First-principles data

harmonic transition-state theory on rev-vdW-DF2 run on splitting of Rh(CH₂CHCH₂)(CO)₂* into co-products Rh(CO)₂* and CH₂CHCH₂* on the (100) face of rhodium (remark: this method missed its lab check on barriers; it probably has a faster way to split) finished: log10 k_fwd (s⁻¹) at 200 °C = 11.5, log10 k_fwd (s⁻¹) at 300 °C = 11.9, log10 k_fwd (s⁻¹) at 400 °C = 12.2, lg(k_rev/s⁻¹) at 300 °C, site-normalised, unit coverages = 7.8, log10 of the fraction of gas-phase collisions with the surface that lead to reaction at 300 °C = 0.0
harmonic transition-state theory on optB88-vdW//rev-vdW-DF2 run on the reaction SiH3SiH* → SiH3* + SiH* on Sc/Si-terminated ScSi(010) (axes c < a < b) (remark: the same calculation in rev-vdW-DF2 missed its lab check on barriers; the saddle has no imaginary mode on a rigid slab) finished: log10 k_fwd (s⁻¹) at 200 °C = 9.3, log10 k_fwd (s⁻¹) at 300 °C = 9.9, log10 k_fwd (s⁻¹) at 400 °C = 10.4, lg(k_rev/s⁻¹) at 300 °C, site-normalised, unit coverages = 5.5
harmonic transition-state theory on optB88-vdW//rev-vdW-DF2 run on reaction SiI₂CH₃* → CH₃* + SiI₂* on Si/Ti-terminated C54-TiSi₂(131) (axes a < b < c) (remark: the same calculation in rev-vdW-DF2 missed its lab check on barriers; only an estimate, as no saddle converged) finished: log10 k_fwd (s⁻¹) at 200 °C = -1.3, log10 k_fwd (s⁻¹) at 300 °C = 1.3, log10 k_fwd (s⁻¹) at 400 °C = 3.1, lg(k_rev/s⁻¹) at 300 °C, site-normalised, unit coverages = 7.9
harmonic transition-state theory on rev-vdW-DF2 run on elementary step CH₂NCH₂* + * → CH₂NCH* + H* on Pt(111) (remark: this method missed its lab check on barriers) finished: log10 k_fwd (s⁻¹) at 200 °C = 6.2, log10 k_fwd (s⁻¹) at 300 °C = 7.5, log10 k_fwd (s⁻¹) at 400 °C = 8.4, lg(k_rev/s⁻¹) at 300 °C, site-normalised, unit coverages = 5.3
harmonic transition-state theory on optB88-vdW//rev-vdW-DF2 run on the reaction SiCl3I* → SiCl2I* + Cl* on Co/Si-terminated CoSi2(110) (remark: the same calculation in rev-vdW-DF2 missed its lab check on barriers; a lower path, on which other bonds change too, may exist) finished: log10 k_fwd (s⁻¹) at 200 °C = 5.4, log10 k_fwd (s⁻¹) at 300 °C = 6.8, log10 k_fwd (s⁻¹) at 400 °C = 7.8, lg(k_rev/s⁻¹) at 300 °C, site-normalised, unit coverages = -3.4, log10 of the fraction of gas-phase collisions with the surface that lead to reaction at 300 °C = -3.4
harmonic transition-state theory on optB88-vdW//rev-vdW-DF2 run on dissociation of adsorbed Ti(N(CH₃)₂)2Cl₂ into adsorbed Ti(N(CH₃)₂)Cl₂ and adsorbed N(CH₃)₂ on Si/Ti-terminated Ti₅Si₃(0001) (remark: the same calculation in rev-vdW-DF2 missed its lab check on barriers; the program warned about an electronic state; the barrier may be far too high, as the path may not begin at the reactant's lowest pose; it probably has a faster way to split) finished: log10 k_fwd (s⁻¹) at 200 °C = 6.8, log10 k_fwd (s⁻¹) at 300 °C = 7.8, log10 k_fwd (s⁻¹) at 400 °C = 8.6, lg(k_rev/s⁻¹) at 300 °C, site-normalised, unit coverages = -0.2, log10 of the fraction of gas-phase collisions with the surface that lead to reaction at 300 °C = 0.0
harmonic transition-state theory on r²SCAN+rVV10//rev-vdW-DF2 run on AlH₃(N(CH₃)₃)* → AlH₂(N(CH₃)₃)* + H* on Mo(110) precovered with 8.0 Cl per nm², slab area 1.12 × 10⁻¹⁴ cm² per cell (remark: the same calculation in rev-vdW-DF2 missed its lab check on clean surfaces' barriers; the layer rearranges into a higher form than its reference, and a lower one may exist; it may split as it lands; the barrier may be too high, as the path starts above the reactants' lowest state; the saddle has no imaginary mode on a rigid slab; may be too fast, as any rise to the separated fragments isn't counted) finished: log10 k_fwd (s⁻¹) at 200 °C = 9.1, log10 k_fwd (s⁻¹) at 300 °C = 9.8, log10 k_fwd (s⁻¹) at 400 °C = 10.2
harmonic transition-state theory on rev-vdW-DF2 run on reaction Ir(MeCp)(cod)* → Ir(cod)* + (MeCp)* on Ir(211) precovered with 7.7 O per nm², 1.82 nm² cell, cod: 1,5-cyclooctadiene (remark: this method missed its lab check on clean surfaces' barriers; an adsorbed state may be short-lived; may be too fast, as any rise to the separated fragments isn't counted) finished: log10 k_fwd (s⁻¹) at 200 °C = 7.9, log10 k_fwd (s⁻¹) at 300 °C = 8.4, log10 k_fwd (s⁻¹) at 400 °C = 8.7
harmonic transition-state theory on rev-vdW-DF2 run on Hf(NH)Br₄* dissociation to Hf(NH)Br₃* + Br* on the HfN(100) surface exposing both Hf and N (remark: this method missed its lab check on barriers) finished: log10 k_fwd (s⁻¹) at 200 °C = 8.3, log10 k_fwd (s⁻¹) at 300 °C = 9.0, log10 k_fwd (s⁻¹) at 400 °C = 9.5, lg(k_rev/s⁻¹) at 300 °C, site-normalised, unit coverages = 3.0
harmonic transition-state theory on rev-vdW-DF2 run on reaction TiCpCl3* → TiCpCl2* + Cl* on Al-terminated Al3Ti(110) precovered with 17.1 Al per nm², slab area 1.4 × 10⁻¹⁴ cm² per cell (remark: this method missed its lab check on clean surfaces' barriers; the path may rise further; only an estimate, as no saddle converged; may be too fast, as any rise to the separated fragments isn't counted) finished: log10 k_fwd (s⁻¹) at 200 °C = 10.4, log10 k_fwd (s⁻¹) at 300 °C = 10.7, log10 k_fwd (s⁻¹) at 400 °C = 11.0, log10 of the fraction of gas-phase collisions with the surface that lead to reaction at 300 °C = -0.2
harmonic transition-state theory on RPBE//rev-vdW-DF2 run on the reaction AlH3(N(CH3)3)* → AlH3* + N(CH3)3* on Al/Ir-terminated IrAl(110) precovered with 6.8 Cl per nm², 1.02 nm² cell (remark: it may split as it lands; may be too fast, as any rise to the separated fragments isn't counted) finished: log10 k_fwd (s⁻¹) at 200 °C = 11.2, log10 k_fwd (s⁻¹) at 300 °C = 11.7, log10 k_fwd (s⁻¹) at 400 °C = 12.2
harmonic transition-state theory on rev-vdW-DF2 run on elementary step HCOOH* → CHOH* + O* on F-covered Ru(0001) with 11.8 preadsorbed F atoms per nm², slab area 1.02 × 10⁻¹⁴ cm² per cell (remark: this method missed its lab check on clean surfaces' barriers) finished: log10 k_fwd (s⁻¹) at 200 °C = -5.7, log10 k_fwd (s⁻¹) at 300 °C = -2.6, log10 k_fwd (s⁻¹) at 400 °C = -0.5, lg(k_rev/s⁻¹) at 300 °C, site-normalised, unit coverages = 8.7, log10 of the probability of reaction per impinging gas molecule at 300 °C, provided the layer does not block it = -8.5